First-principles data

Q: What does r2SCAN+SOC give for a neutral La vacancy in LaRu2Sb2 (space group P4/nmm) (30-atom cell)?
A: The density of states within about 0.4 eV of the Fermi level is 0.612 states/eV per atom.

Task: estimate the rev-vdW-DF2 result for substitutional sulfur on the chlorine site (site 1 of 3) in ordered ZrBr0.5Cl2.5 (space group Amm2, no. 38) (on 1 of 20 sublattice sites).
Answer: density of states within about 0.4 eV of the Fermi level 0.309 states/eV per atom

Q: What does DFT-PBEsol give for Sr2Pt4CuAl3 (space group P-4m2, no. 115)?
A: The density of states within about 0.4 eV of the Fermi level is 0.451 states/eV per atom.

Q: What does MGGAC give for substitutional copper on the nickel site in ScPd2Ni (space group P4/mmm, no. 123) (12.5% Cu-doped)?
A: The density of states within about 0.4 eV of the Fermi level is 0.557 states/eV per atom, the spin polarisation near the Fermi level is -45.52 % and the largest spin moment on one atom is 0.390 μB.